DFT results

* Zr2RuSi2 in Immm, +1% uniaxial strain along [001]: HSE06 density of states within about 0.2 eV of the Fermi level 0.427 states/eV per atom, energy relative to the unstrained cell 1.501 meV/atom, uniaxial stress, positive in tension 2.956 GPa